Calculated properties

the reaction CH2CHCCH2* + O* → CH2CCHCH* + OH* on Rh(111) was studied in r2SCAN+rVV10//rev-vdW-DF2 (remark: the same calculation in rev-vdW-DF2 missed its lab check; the slab's lower magnetic state isn't used), where its activation energy relative to the separately adsorbed reactants equals 1.45 eV. the reaction cyclo[C(CHCH3)CCHCHCH]* + O* → cyclo[C(CHCH2)CCHCHCH]* + OH* on Ru(10-15) was studied in optB88-vdW//rev-vdW-DF2 (remark: the same calculation in rev-vdW-DF2 missed its lab check), where its activation energy relative to the separately adsorbed reactants equals 1.02 eV. Within RPBE//rev-vdW-DF2, the surface reaction MoOCl3(ads) + AlH2(ads) → AlH2Cl(ads) + MoOCl2(ads) on Mo(110) (remark: only an estimate, as no saddle converged; further bonds break past the saddle) is found to have an activation energy relative to the separately adsorbed reactants of 1.16 eV. Within r2SCAN+rVV10//rev-vdW-DF2, the reaction Zn(C2H5)2* + IrF6* → Zn(C2H5)2F* + IrF5* on Ir(111) (remark: the same calculation in rev-vdW-DF2 missed its lab check; the path may rise further; only an estimate, as no saddle converged; a reactant or product has no intact minimum) is found to have an activation energy relative to the separately adsorbed reactants of 0.45 eV.